Q: What does G0W0@ωB97X-D3(BJ)//ωB97X-D3(BJ) give for gaseous SeH(iPr) (name: hydrido(isopropyl)selenium) (remark: not checked against measurements)?
A: The electron binding energy of occupied level 11, numbered downward from the highest with degenerate levels taken together is 22.4 eV and the electron binding energy of occupied level 12, numbered downward from the highest with degenerate levels taken together is 25.6 eV.